Compound & Symmetry & System & Functional & Result & expt. \\
\hline
LaPd$_3$Se$_4$ & Pm-3n & - & first-order quasi-harmonic phonons in HSE06 (with r2SCAN's k-mesh correction) & HSE06 volume at room temperature including vibrational effects 22.21 Å³ per atom; fraction of the positive contribution to thermal expansion canceled by modes with negative Grüneisen parameters at room temperature (HSE06) 5 % & - \\
Lu2MgTiO6 & P21/c & - & r²SCAN & bulk modulus B 183 GPa & - \\
BiCr$_2$GdO$_6$(010) & Pmn2$_1$ & - & r²SCAN & valence band maximum below the vacuum level 5.1 eV & - \\
BiRhSe & P2$_1$3 & temperature: 600, bands: hse06, carriers: electrons, doping: 19 & strained cells' stresses (r2SCAN+rVV10) & longitudinal modulus M passed to AMSET 203 GPa & - \\
MoPt3Sb12 & R-3 & - & r2SCAN+rVV10 & bulk modulus B 95 GPa & - \\
anatase hafnium(IV) oxide & - & - & PBE0 & theoretical smallest direct band-gap energy E$_g$,dir 7.15 eV; ρ 8.29 g/cm3; signed distance to the hull of all other phases (positive above) 11 meV atom⁻¹ & HfO2 (phase not stated): smallest direct gap = 5.9 eV, density = 10.108 g/cm³ (X-ray diffraction) \\
HfTaZnGa4Ge & P2 & - & r²SCAN & shear modulus 89 GPa; Young's modulus of elasticity 216 GPa & - \\
Ge$_8$SZn & Imm2 & - & r²SCAN & ρ 5.06 g/cm3; signed distance to the hull of all other phases (positive above) 48 meV atom⁻¹; cohesive energy 3.69 eV/atom & - \\